Calculated properties

MgGa2Ge2O8 [P-3]; DFT-r2SCAN; density 4.39 g/cm³; energy above competing phases 69 meV/atom; cohesive energy 4.97 eV/atom
NaTaB₂O₆ [Pna2₁]; DFT-r2SCAN; density 4.21 g/cm³; energy above competing phases 42 meV/atom; cohesive energy 6.56 eV/atom
Rb₄BaSrAg₂ [R3m]; r2SCAN+rVV10; density 2.62 g/cm³; energy above competing phases 48 meV/atom; cohesive energy 1.81 eV/atom; states at Fermi level 0.67 per eV per atom
TlY₂Th₂O₆ [I4/mmm]; DFT-r2SCAN; density 8.28 g/cm³; energy above competing phases 29 meV/atom; cohesive energy 7.07 eV/atom
Y₄N₂S₃ [C2/m]; DFT-r2SCAN; density 4.17 g/cm³; energy above competing phases -22 meV/atom; cohesive energy 6.12 eV/atom
LiZrRuGe [F4̄3m]; DFT-r2SCAN; density 7.46 g/cm³; energy above competing phases 165 meV/atom; cohesive energy 4.87 eV/atom; states at Fermi level 1.11 per eV per atom
bismuth sulfoiodide (BiSI) [Pmmn]; DFT-r2SCAN; density 5.39 g/cm³; energy above competing phases 22 meV/atom; cohesive energy 2.63 eV/atom [experiment: BiSI (paraelectric phase I, Pnma): density = 6.6 g/cm³]
AlO(CNO) [Pmmn]; r2SCAN+D4; density 2.27 g/cm³